Calculated properties

According to DD-r2SCAN, the Al_Si-P_Si complex in zincblende SiC (in its lowest form at each charge) (remark: not checked against measurements) has a relaxation volume ΔV_rel of the 0 charge state of 0.9 Å^3, a biaxial strain coefficient of the defect formation energy ((001) plane, tensile positive), lowest value over all orientations, charge state 0 of -26 meV/%, an upper bound over defect orientations of the formation energy change per unit tensile biaxial strain in the (001) plane, defect charge 0 of -14 meV/%, a dE_f/dε for uniaxial stress ∥ [110] (ε > 0 in tension, q = 0, min. over orientations) of -17 meV/% and a rate of change of the formation energy with uniaxial-stress tensile strain along [110], q = 0, highest value over orientations of -7 meV/%. According to r2SCAN molecular dynamics, the recoil ejection of H from the surface of modified H:Si(111), 1 ML H on top Si sites plus 5.2 H per nm² (kick along the outward normal to the H atom, which has 1 H-Si bond to the surface and is outermost, 1.15 nm² cell at 0 K, one trajectory after a recoil of 4.29 eV) has a force on H at 1.92 fs (positive back toward the surface) of 2.00 eV/Å, a force on H at 4.08 fs (positive back toward the surface) of 2.72 eV/Å, a force on H at 6.82 fs (positive back toward the surface) of 2.50 eV/Å, a force on H at 11.21 fs (positive back toward the surface) of 1.02 eV/Å and a force on H at 20.06 fs (positive back toward the surface) of 0.40 eV/Å. According to r2SCAN ΔSCF on HSE06 geometries, a Ga atom (bonded to 1 H at 1.76 Å and 4 N at 2.00 to 2.01 Å; bonded to the added H; 4.0 Å into the GaN from the interface at the N face (000-1) of GaN) at interstitial H (charge -1; 4.6 Å into the GaN from the interface at the N face (000-1) of GaN) in a stack of Si3N4/GaN structure with polar interfaces (remark: atoms' shifts narrowly missed their lab check; one small model of the interface) has a Ga 2p core-level shift relative to the same atom in the defect-free structure of -0.77 eV. According to r²SCAN, rhenium diffusing interstitially in W2C [P-31m] has a Bader atomic charge of rhenium in the transition-state configuration of -0.12 e, a Re magnetic moment at the saddle point of 0 Bohr magnetons, a relaxation volume ΔV_rel at the transition state of 17.2 Å^3, a minimum Re-C distance at the transition state of 2.20 Å and a minimum Re-W distance at the transition state of 2.38 Å. According to optB86b-vdW on r2SCAN geometries, a Cu_Al center in PtAl2 [Fm-3m] (rich limits set by the pure elements or spontaneous vacancies, ignoring other compounds) (remark: not checked against measurements) has a heat of solution of bulk copper at the Pt-rich limit of 0.03 eV and a heat of solution of bulk copper at the Al-rich limit of 1.36 eV. At the PBEsol on HSE06 geometries level, the Nb_Zr-O_i complex in m-ZrO2 (charge 0, spin 1/2, about C1 symmetry, nucleus: O with 2 O at 2.03 to 2.31 Å and 3 Zr at 2.12 to 2.36 Å, part of the defect and with the most spin) (remark: this charge is never the stable one) shows a ¹⁷O isotropic hyperfine coupling constant of -38.5 MHz, an electron–nuclear dipolar coupling constant T for ¹⁷O (A∥ = A_iso + 2T) of -82.3 MHz, a ¹⁷O quadrupole coupling constant of -6.78 MHz and a net unpaired spin inside the atomic Voronoi polyhedron of 0.522 electrons. At the LDA level, antipolar orthorhombic (Pbca) HfO2 with Nd on 6.25% of the cation sites and compensating vacancies on 1.56% of the O sites (clamped to the polar phase's (111) plane at -2% biaxial strain, in its own lowest orientation, one quasi-random Hf30Nd2O63 cell) (remark: not checked against measurements) shows a ΔE relative to the polar Pca2_1 film of -10.4 meV per formula unit. According to PBEsol ΔSCF on r2SCAN geometries, an O atom (bonded to 1 Si at 1.72 Å and 2 Al at 1.84 Å; bonded to the added Si; 3.9 Å into the amorphous Al2O3 from the electrode's outer plane) at Si on Al's site (2.9 Å into the amorphous Al2O3 from the electrode's outer plane) in a stack of TaN(001)/a-Al2O3/TaN(001) stack with 4.8 extra O atoms per nm² (remark: atoms' shifts narrowly missed their lab check; one small model of the interface; the stack has a lower, rebuilt form; the oxide's binding energies are probably too high) has an O 1s core-electron binding energy (CEBE) from the Fermi level, with one-line calibration to experiment of 533.38 eV. According to HSE06, a Co_Hf center in hafnon (HfSiO4) (charge -3, spin 1, about C2v symmetry, nucleus: Si with 4 O at 1.60 to 1.64 Å, 3.48 Å from the atom with the most spin, mean of 2 alike) has a net unpaired spin inside the atomic Voronoi polyhedron of 0.001 electrons. At the HSE06 on r2SCAN geometries level, a Ga atom (bonded to 6 O at 1.92 to 2.16 Å) in amorphous Ga2O3 (defect-free, quenched sample 5) (remark: such values missed their lab check; a learned potential made the glass) shows a NQCC C_Q for Ga-71 of 14.0 MHz. At the r2SCAN on HSE06 geometries level, the Cl_O-N_O complex in sapphire (Al2O3) (charge +1, spin 1/2, about C1 symmetry, nucleus: Al with 4 O at 1.75 to 2.13 Å, 1 N at 2.02 Å and 1 Cl at 2.15 Å, 2.02 Å from the atom with the most spin) shows an aluminum-27 nuclear quadrupole coupling eQV_zz/h of 7.68 MHz and a net unpaired spin inside the atomic Voronoi polyhedron of 0.007 electrons. At the RPBE ΔSCF on r2SCAN+rVV10 geometries level, a Si atom (in C3H9Si; bonded to 3 C, and to O of the surface) of reacted SiMe3Cl (split into C3H9Si (on O) and Cl (on W)) on W(110), with half a layer of O in threefold hollows (2×1) (coverage 0.88 per nm²) (remark: its lab check passed, but had no case like this; other products may be lower) shows an EB(Si 2p3/2) (EF = 0, calibrated to one experimental line) of 101.04 eV. At the HSE06 on r2SCAN geometries level, an O atom (bonded to 1 In and 3 Zn at 1.97 to 2.28 Å) in amorphous phase of In-Ga-Zn-O with 2:1:3 cation stoichiometry (defect-free, quenched sample 5) (remark: such values missed their lab check; a learned potential made the glass) shows a nuclear quadrupole coupling constant C_Q of ¹⁷O of -1.25 MHz. According to r2SCAN with a full core hole, an O atom (neighbours Zn at 1.84 Å (which has 4 O), Zn at 1.98 Å (4 O), Zn at 1.99 Å (4 O), Zn at 2.09 Å (4 O)) in a-Ga-Zn-O (cation ratio Ga:Zn = 1:5) (defect-free, quenched sample 5, 1 eV broadening, energy scale calibrated to ZnO's measured peak) (remark: such values missed their lab check; a learned potential made the glass) has an E_onset (O K-edge, σ = 0.25 Mb) of 532.04 eV, an O K-edge XAS intensity-weighted average energy (IWAE, 528–548 eV) of 538.65 eV, a X-ray absorption peak energy Ep (O K edge, 1st of 3 peaks) of 535.7 eV, an O K-edge NEXAFS peak energy (2nd peak out of 3) of 539.3 eV and an O K-edge XANES peak position (peak 3 of 3) of 545.3 eV. At the RPBE at r2SCAN's lattice level, the Al_Y-Ca_Y complex in cubic Y2O3 (charge -1, C1 symmetry) shows an average Al–O bond length over 4 bonds to the defect Al of 1.872 Å. According to r2SCAN-D4/SMD//B3LYP-D4, Si(OH)3-OPO(OH)2 + H2O (H3PO4-assisted) in aqueous solution, Si-O bond cleavage (phosphosilicate glass cluster model) (3 further explicit waters, etchant at 1 mol/L, associative path) (remark: this method missed its lab check) has a free energy of the pre-reaction complex with respect to the isolated reactants at 25 °C of -29.2 kJ mol⁻¹ and a ΔGPC relative to isolated reactants (T = 25 °C) of -20.8 kJ mol⁻¹.